First-principles data

## orthorhombic SbI4 [Imma]
PET-MAD-S 1.6 (machine-learned potential) results
remark: doubtful: it includes the strain energy of another functional's geometry
formation energy: -0.3 eV per atom

## orthorhombic In2B4N3P3 [Amm2], at 8 GPa
PBE+D3(BJ) results
volume: 13 Å³ per atom

## alpha-tin monoxide [P4/nmm], +1.2% biaxial strain in the (001) plane
PBE+D3(BJ) results
remark: without LO-TO splitting
highest zone-center phonon frequency: 429 cm⁻¹

## ZrGeSi2O8 [P3], at 8 GPa
r2SCAN meta-GGA results
remark: doubtful
hole mass (harmonic mean over directions): 3.435 m_e